Simulation summary

According to HSE06 on r²SCAN geometries, an O atom (neighbours Ga at 1.84 Å (which has 4 O), Ga at 1.84 Å (4 O), Zn at 2.03 Å (4 O); 3.77 Å from the defect) at an O vacancy (charge 0; the missing O was bonded to 1 In and 2 Ga; nearest metals Ga at 1.9 Å, In at 2.2 Å, Ga at 3.0 Å, In at 3.0 Å and Zn at 3.5 Å) in InGaZnO<sub>4</sub> (amorphous) (remark: such values missed their lab check; a learned potential made the glass; includes a lasting rearrangement of the glass) has a quadrupole coupling C_Q of ¹⁷O of 5.52 MHz and a field-gradient asymmetry η of 0.71. According to ωB97M-V/SMD//B3LYP-D4, In–P bond oxidation in InCl<sub>2</sub>(H<sub>2</sub>O)-PH<sub>2</sub> (InP cluster model) by aqueous H<sub>2</sub>O<sub>2</sub> (microsolvated by 3 additional H2O, c(etchant) = 1 mol/L, oxidation in multiple steps) (remark: this method missed its lab check; probably too high, as this functional overestimates saddles with a long O-O bond; includes the metal's uptake of water; the metal may hold too few waters) has a Gibbs energy of the third transition state relative to the separated reactants (P-O forms, In-P breaks and O-O breaks, 25 °C) of 110.9 kJ/mol. According to RPBE//r²SCAN+rVV10, the etch step (*O)SiF3 + HF(g) + H2O(g) → *OH + H2O(g) + SiF4(g) (HF breaking the last Si-O back bond, with H2O as the proton's relay; once the site has reacted with 1 HF) on amorphous SiO<sub>2</sub> surface bearing 4.1 OH per square nanometre (reactant-state bonds at one Si centre: r(Si–F) = 1.56/1.57/1.57 Å, r(Si–O) = 1.59 Å, cell area = 1.45 nm²) (remark: not checked against measurements; one patch of a glass that a learned potential made; one site of one small amorphous model; the surface is metastable, as it has a lower form) has a co-adsorption energy of both molecules before reaction (negative if bound) of -0.77 eV, a reaction energy (from the separated reactants to the separated products) of -0.49 eV, a reaction energy (from the separated reactants to the adsorbed products, before desorption) of -0.44 eV and a desorption energy of both gaseous products of -0.05 eV. At the PBEsol level, 3C-SiC [F-43m] shows a distance from C to Si (the 4 nearest Si) of 1.89 Å and a stretching force constant between C and Si (the 4 nearest Si) of 10.1 eV/Å². According to r²SCAN+rVV10, a freestanding 6-cation-layer (-201) slab cleaved from bulk C2/m β-Ga<sub>2</sub>O<sub>3</sub> (indexed with a = 12.2 Å, b = 3.0 Å, c = 5.8 Å, (2×1) slab, each surface with 1 adsorbed NH<sub>3</sub> per 45 Å²) (remark: not checked against measurements; sensitive to the arrangement of H) has a change from the bulk in the spacing between cation layers 1 and 2 (counted from the face with the higher vacuum level) of 4.5 %, a change from the bulk in the spacing between cation layers 2 and 3 (counted from the face with the higher vacuum level) of 0.2 %, a change from the bulk in the spacing between cation layers 3 and 4 (counted from the face with the higher vacuum level) of -0.2 %, a change from the bulk in the spacing between cation layers 4 and 5 (counted from the face with the higher vacuum level) of 0.1 % and a change from the bulk in the spacing between cation layers 5 and 6 (counted from the face with the higher vacuum level) of 4.0 %. At the optB86b-vdW level, a stack of MoS2, MoS2 and WS2 (bottom to top) in AbA CaC BcB stacking (sites labeled bottom to top, uppercase for anions and lowercase for cations, strained to the same lattice parameter) (remark: not checked against measurements) shows a spacing between the facing atomic planes of layers 1 and 2 (from the bottom) of 3.036 Å and a spacing between the facing atomic planes of layers 2 and 3 (from the bottom) of 3.051 Å. At the PBEsol level, S diffusion within the Σ5 symmetric tilt grain boundary with (210) boundary plane and [001] tilt axis in fcc Cu (remark: the same calculation in r2SCAN missed its lab check) shows an activation energy including any defect formation (along [001]) of 0.81 eV, an activation energy including any defect formation (along [1-20]) of 1.26 eV, an activation energy in the easiest direction minus the bulk's of -0.80 eV and an activation energy in the easiest direction minus the bulk's, plus the segregation energy of -1.87 eV. At the r²SCAN+rVV10//rev-vdW-DF2 level, adsorbed CH<sub>3</sub>C(CH<sub>2</sub>)NCCH<sub>2</sub> on Si-terminated CoSi<sub>2</sub>(111) (remark: the same calculation in rev-vdW-DF2 missed its lab check) shows an adsorption energy (negative if bound) of -2.73 eV and a formation energy (against CH4(g), NH3(g) and H2(g)) of 5.64 eV. According to optB88-vdW//rev-vdW-DF2, the surface reaction Al(C<sub>2</sub>H<sub>5</sub>)<sub>3</sub>Br(a) → Al(C<sub>2</sub>H<sub>5</sub>)<sub>2</sub>Br(a) + C<sub>2</sub>H<sub>5</sub>(a) over Al-terminated TiAl(110) (γ phase) (remark: the same calculation in rev-vdW-DF2 missed its lab check; only an estimate, as no saddle converged; further bonds break past the saddle) has an activation barrier from the adsorbed reactant of 0.41 eV. At the RPBE//rev-vdW-DF2 level, the (321) surface of Mo [Im-3m] (remark: not checked against measurements) shows a work function of 4.05 eV. When it is measured, the work function is 4.14 eV ((321) face, relative to emitter average, field emission). According to PBE0-D3(BJ), the gas-phase reaction [MoOF4]2 → 2 MoOF4 (remark: not checked against measurements) has a dissociation enthalpy at 298 K of 42.2 kJ/mol and a reaction entropy at 298 K and 1 bar of 169 J/(mol K). According to HSE06, C<sub>O</sub> in monoclinic hafnium dioxide (charge +1, spin 1/2, on the O site with 3 Hf at a mean 2.08 Å, about C1 symmetry, nucleus: C with 1 O at 1.46 Å and 2 Hf at 2.14 to 2.20 Å, part of the defect and with the most spin) has an isotropic ¹³C hyperfine coupling a of 89.1 MHz, an axial ¹³C hyperfine coupling b (A∥ = a + 2b) of 64.6 MHz, a net spin on the atom (in its Voronoi cell) of 0.723 electrons, a net s spin on the atom (in its PAW sphere) of 0.025 electrons and a net p spin on the atom (in its PAW sphere) of 0.349 electrons.